First-principles data

In2Al3NP4 in Cm, No. 8, biaxially strained by -1% in the (010) plane / DFT-PBEsol (remark: doubtful) / average electron effective mass 0.18 m₀
V2O5, free-standing 2D crystal, uniaxially strained by +3% along a shortest lattice vector / DFT-HSE06 / EA 6.28 eV